First-principles data

Calculations on C6H6 on O-precovered Mo(110) (10.7 O/nm²) (supercell area of 1.12 nm²) with RPBE//rev-vdW-DF2 (remark: the same calculation in rev-vdW-DF2 missed its lab check on clean surfaces; the layer rearranges into a higher form than its reference, and a lower one may exist; the layer has a lower arrangement that the search missed) yield a surface binding energy of the adsorbate, E_b (negative if bound) of 0.34 eV and an adsorption energy penalty vs. the clean surface (positive = weaker binding) of 1.28 eV.

With rev-vdW-DF2, we obtain for cyclo[CH(SiCl3)CHCHCHCH] adsorbed on Si-terminated C49-TiSi2(021) (axes a < c < b) (remark: this method missed its lab check) a surface binding energy of the adsorbate, E_b (negative if bound) of -1.21 eV and a formation energy referenced to gas-phase HCl, SiH4, CH4 and H2 of 2.23 eV.

With optB88-vdW//rev-vdW-DF2, we obtain for AlH3(N(CH3)3) adsorbed on Al/Ni-terminated NiAl(110) precovered with 3.7 (Cp) per nm² (supercell area of 1.64 nm²) (remark: the same calculation in rev-vdW-DF2 missed its lab check on clean surfaces) a surface binding energy of the adsorbate, E_b (negative if bound) of -0.99 eV.

Calculations on MeSO3H adsorbed on Si0.5Ge0.5(100)-(2×1), with one H on each dimer atom (coverage 0.82 per nm², intact) with r2SCAN+rVV10 (remark: not checked against measurements; one random arrangement of the alloy) yield an adsorption energy, negative when adsorption is favourable of -0.45 eV.

Calculations on EtCOOH adsorbed on bare NiSi(010), in the setting Pnma, whose b is the shortest axis (coverage 0.89 per nm², intact) with vdW-DF2 (remark: not checked against measurements; the thin slab distorts; the surface is metastable, as it has a lower form; at best metastable, as a reacted form is lower in r2SCAN+rVV10; a bond of the surface opens) yield an adsorption energy, negative when adsorption is favourable of -1.13 eV.

Calculations on NiCp2 adsorbed on Ru(0001), with a full layer of H in fcc hollows (coverage 0.99 per nm², intact) with r2SCAN+rVV10 (remark: not checked against measurements) yield an adsorption energy, negative when adsorption is favourable of -0.75 eV.

With ωB97M-V//r2SCAN+rVV10, we obtain for SiMe3(NMe2) adsorbed on hydroxylated monoclinic HfO2(-111), with 2.3 terminal OH, 2.3 bridging OH and 2.3 H2O per nm² (molecular adsorption, coverage 0.76 nm⁻²) (remark: not checked against measurements) an adsorption energy, negative when adsorption is favourable of -0.82 eV.

With ωB97M-V//r2SCAN+rVV10, we obtain for 1,2,4-triazole adsorbed on amorphous SiO2 with 2.1 OSiMe3 and 2.1 OH per nm² (molecular adsorption, coverage 0.69 nm⁻²) (remark: not checked against measurements; distant slab atoms move, so it may depend on the cell's size; one small patch, and a learned potential made the glass; the surface is metastable, as it has a lower form) an adsorption energy, negative when adsorption is favourable of -0.84 eV.

With HSE06-D3//r2SCAN+rVV10, we obtain for atomic N adsorbed on GaN(0001), with NH2 on three in four of the top Ga atoms and NH3 on the rest (coverage 0.95 per nm²) (remark: not checked against measurements; the slab has an unscreened polarization field; at best metastable, as a reacted form is lower in r2SCAN+rVV10) an adsorption energy, negative when adsorption is favourable of -0.08 eV and an energy of adsorption from half an isolated N2 molecule of 4.83 eV.

With r2SCAN+rVV10//rev-vdW-DF2, we obtain for the WOCl2/W(110) adsorption system (remark: the same calculation in rev-vdW-DF2 missed its lab check; may be bound too weakly, as this method favours another spin; some starts fell apart, so it may be short-lived) a surface binding energy of the adsorbate, E_b (negative if bound) of -5.51 eV and a formation energy w.r.t. W(s) + HCl(g) + H2O(g) + H2(g) of -3.97 eV.

With rev-vdW-DF2//r2SCAN+rVV10, we obtain for WCl5 adsorbed on Si(100)-(2×1), with one Cl on each dimer atom (coverage 0.85 per nm², intact) (remark: not checked against measurements) an adsorption energy, negative when adsorption is favourable of -0.35 eV.

Calculations on H2S adsorbed on θ-TaN(0001), with a full layer of NH in the places of the next N (coverage 1.12 per nm², intact) with vdW-DF2 (remark: not checked against measurements; an idealized termination) yield an adsorption energy, negative when adsorption is favourable of -0.21 eV.